DFT results

At the Boltzmann equation in r2SCAN+rVV10 level, CsAg3Hg2SnAs4Te2Se10 (space group C2) (temperature: 300) shows an average κ_lat (r2SCAN+vdW, 300 K) of 0.26 W m⁻¹ K⁻¹, a lattice contribution to the thermal conductivity along the least conducting axis at room temperature, calculated by solving the BTE with the r²SCAN functional of 0.23 W m⁻¹ K⁻¹, a max/min LTC anisotropy at room temperature (DFT-r2SCAN + BTE) of 1.28, an average phonon linewidth-to-frequency ratio at room temperature from the Boltzmann transport equation with r2SCAN of 5.20 % and a proportion of κ_L due to wave-like phonon tunnelling at room temperature (Boltzmann equation, r2SCAN) of 49.00 %.

According to Boltzmann equation in r2SCAN+rVV10, RbGaSnTe4 (space group P4/nbm) (temperature: 300) has an average κ_lat (r2SCAN+vdW, 300 K) of 0.98 W m⁻¹ K⁻¹, a lattice contribution to the thermal conductivity along the least conducting axis at room temperature, calculated by solving the BTE with the r²SCAN functional of 0.50 W m⁻¹ K⁻¹, a max/min LTC anisotropy at room temperature (DFT-r2SCAN + BTE) of 3.89, an average phonon linewidth-to-frequency ratio at room temperature from the Boltzmann transport equation with r2SCAN of 3.21 % and a proportion of κ_L due to wave-like phonon tunnelling at room temperature (Boltzmann equation, r2SCAN) of 7.93 %.